DFT results

Within PBE, a (100)-oriented surface of tetragonal FeNaAs (space group P4/nmm, no. 129) (5.9 Å film) is found to have a net magnetic moment μ of 0.7 Bohr magnetons per atom.

1T-MnLi$_{2}$O$_{2}$ was studied in PW91, where its net magnetic moment μ equals 1.0 Bohr magnetons per atom.

Within PBE+rVV10L, a (11$\bar{2}$0)-oriented surface of rhombohedral CuCo (space group R$\bar{3}$m, no. 166) (5.0 Å film) is found to have a net magnetic moment μ of 0.9 Bohr magnetons per atom.

CuFeO$_{3}$Sr(010) (space group Amm2) (film 7.9 angstroms in thickness) was studied in PBEsol+U, where its net magnetic moment μ equals 0.7 Bohr magnetons per atom.